Calculated properties

compound & symmetry & case & functional & remark & formation energy from the elements [eV/atom] & expt. \\
\hline
zinc blende TaC & - & - & DFT-LDA & doubtful & -0.03 & TaC (Fm-3m): formation enthalpy -146.5 kJ/mol (298 K) \\
triclinic ordered Hf₀.₂₅Zr₀.₇₅O₂ & P1 & - & MACE-MPA-0 (machine-learned potential) & - & -3.58 & - \\
CaF2-type CoSi₂ & - & - & SevenNet-0 (machine-learned potential) & - & -0.48 & formation enthalpy -24.6 kcal/mol (298 K) \\
GeSi2 & C2/c & - & AM05 & doubtful: it includes the strain energy of another functional's geometry & 0.02 & - \\
rhombohedral BiSbSTe₂ & R3m & - & PET-OMAD-S+D3(BJ) (machine-learned potential) & - & -0.25 & - \\
monoclinic In₂Cd₂MgSiO₈ & Cm & - & SevenNet-0 (machine-learned potential) & - & -1.79 & - \\
monoclinic ReTaS₄ & Pm & 2D form, 1 layer & PBE+D3(BJ) & - & -0.93 & - \\
trigonal Al₂Mo₃Ti₃C₄ & P3m1 & - & GGA-PBE & - & -0.47 & - \\
Cs2AgInCl6 double perovskite & Fm-3m & - & GGA-PBEsol & - & -1.44 & - \\
NbAs2 & C2/m & - & SevenNet-l3i5 (machine-learned potential) & - & -0.54 & - \\
cubic GaW₄S₈ & F4̄3m & - & PET-OMat-S (machine-learned potential) & - & -0.67 & - \\
monoclinic In₂Sc₃YP₅N & C2/m & - & MACE-MPA-0 (machine-learned potential) & - & -0.84 & - \\